Mg2MnCl6, 2D sheet | PBEsol | IP: 6.23 eV
orthorhombic SnSi4 (Imm2), Pb_{Sn}, 1 in every 10 substituted | r2SCAN | unit-cell parameter a: 4.003 angstrom | length of lattice vector b: 20.10 angstrom | length of lattice vector c: 5.662 angstrom | mean distance between the dopant and its 4 nearest neighbours: 2.620 angstrom | change in average atomic volume: 0.293 %
monoclinic TaV3Se10 (Pm) | r2SCAN+D3(BJ) | ΔEf: -0.43 eV atom⁻¹
monoclinic Ga5AlP4As2 (Pm), Si_{P} (site 1 of 4), 1 in every 8 substituted | LDA (remark: doubtful: it includes the strain energy of another functional's geometry) | substitutional energy: 1.68 eV